First-principles data

crystal & symmetry & method & shifted charge neutrality level (CNL) relative to the CBM [eV] \\
\hline
GaGeO$_{3}$ & P2$_{1}$/c, no. 14 & derived from HSE06 and from an estimate of the branch point (r2SCAN) & -1.936 \\
Mg$_{2}$ZnS$_{3}$ & Cmc2$_{1}$, no. 36 & derived from HSE06 and from an estimate of the branch point (r2SCAN+rVV10) & -1.813 \\